First-principles data

With PBE+D3, we obtain for ordered Ga0.25Al0.75As(11-20) surface (R3m) (4.0 Å thick) an EA of 3.50 eV.
Calculations on the (001) surface of ZrTiO4 (P2/c) (10.2 Å film) with DFT (PBEsol) yield an EA of 3.86 eV.
Calculations on Sb substituting for S in a sheet of WSSe (1 in 12) with hybrid DFT (HSE06) (remark: doubtful) yield an EA of 5.00 eV.
With DFT (PBEsol), we obtain for the (001) facet of strontianite (SrCO3) (Pnma) (4.2 Å thick) an EA of 1.16 eV.
Calculations on CuScTe2(11-20) surface (P3m1) (6.3 Å thick) with DFT (PBE) yield an EA of 4.38 eV.
Calculations on a freestanding sheet of ordered AlTe0.5Se0.5 (R3m) (2-layer) with HSE03 (remark: doubtful) yield an EA of 3.55 eV.
Calculations on ordered Mg0.25Cd0.25Zn0.5O(010) surface (Cm) (6.6 Å thick) with PBE+D3(BJ) yield an EA of 4.18 eV.
With hybrid DFT (HSE06), we obtain for In3PAsSb(010) surface (Cm) (8.9 Å thick) an EA of 3.64 eV.
Calculations on a freestanding sheet of Tl4HF3 with DFT (PBE) (remark: doubtful) yield an EA of 2.32 eV.
Calculations on Cd2AsCl(11-20) surface (P3m1) (8.9 Å thick) with DFT (PBEsol) yield an EA of 4.49 eV.
Calculations on the (001) surface of alpha-PbF2 (Pnma) (3.9 Å film) with RPBE yield an EA of 2.25 eV.
With rSCAN, we obtain for the (11-20) surface of Cd2STe (R3m) (8.9 Å film) an EA of 4.17 eV.
Calculations on the (0001) surface of GaAlO3 (R-3) (8.9 Å film) with WC yield an EA of 3.13 eV.
With DFT (PBEsol), we obtain for ordered In0.5Al0.5Sb(11-20) surface (P3m1) (4.5 Å thick) an EA of 3.78 eV.
Calculations on ZnCd2Te3(11-20) surface (P3m1) (6.9 Å thick) with DFT (PBE) yield an EA of 3.76 eV.
With DFT (PBEsol), we obtain for AuLi3S2(010) surface (Ibam) (5.6 Å thick) an EA of 1.95 eV.
With DFT (PBEsol), we obtain for Rb4PCl(100) surface (Pmn21) (8.0 Å thick) an EA of 1.90 eV.
With r2SCAN+rVV10, we obtain for a sheet of Sn2S3Se (Pmc21) (1 layer) (remark: doubtful) an EA of 5.20 eV.
Calculations on ordered Ge0.5Sn0.5O2(010) surface (Cmmm) (10.0 Å thick) with TPSS yield an EA of 5.97 eV.
With DFT (r2SCAN), we obtain for alpha-Sn(111) surface (Fd-3m) (15.1 Å slab, dangling bonds saturated with H) an EA of 4.45 eV.
Calculations on a freestanding sheet of BiSnSbTe4 (R3m) (2-layer) with r2SCAN+rVV10 (remark: doubtful) yield an EA of 4.41 eV.
With DFT (r2SCAN), we obtain for the (11-20) surface of Al3P2As (P3m1) (7.8 Å film) an EA of 4.32 eV.
Calculations on the (001) surface of α-PbO2-type SnO2 (Pbcn) (7.9 Å film) with LAK yield an EA of 6.37 eV. Experimentally, SnO2 (P42/mnm) has an electron affinity of 4.8 eV.
With TPSS, we obtain for a freestanding sheet of InTe (P63/mmc) (3-layer) an EA of 4.17 eV.